Within DFT-PBEsol, the band of the bend of OH bonded to Si (mixed with the Si-O stretch of OH bonded to Si; one mode per cell) at the reacting site after the step O-H* + Ir(MeCp)(chd) → O-Ir(chd)* + MeCpH (chd = 1,3-cyclohexadiene) on (101)-oriented alpha-cristobalite SiO₂ with 4.9 Q3 Si-OH surface sites per nm² (supercell cross-section 1.6 nm²) (remark: not checked against measurements; the product may have lower forms; rough, from few k-points) is found to have an in-plane infrared intensity I_x + I_y per cell of 5.0 km/mol.